Calculated properties

At the RPBE//r2SCAN+rVV10 level, the etch step *TiI3 + *I → TiI4(g) (the Ti is an adatom, and takes I from the terrace) on Ti(0001) with 3.4 I per nm² on its terrace (1.19 nm² cell) (remark: not checked against measurements; its electronic state is in doubt; other bonds change too; r2SCAN+rVV10's magnetism here may be an artefact; the reference surface isn't in its lowest form) shows a desorption energy of the gaseous product of 3.57 eV.

According to HSE06-D3(BJ)//r2SCAN+rVV10, the etch step (*O)2Si(OH)2 + H2O(g) + H2O(g) → (*O)Si(OH)3 + *OH + H2O(g) (H2O breaking the Si-O back bond, with a second H2O as the proton's relay; once the site has reacted with 1 H2O) on amorphous SiO2 surface with 1.4 free OH/nm² (Si site with initial Si-O bond lengths of 1.61, 1.63, 1.63 and 1.64 Å, cleavage of the 1.61 Å bond, 1.45 nm² surface cell) (remark: not checked against measurements; a better way to the gas may need less; one patch of a glass that a learned potential made; one site of one small amorphous model; the surface is metastable, as it has a lower form) has a desorption energy of the gaseous product of 0.40 eV.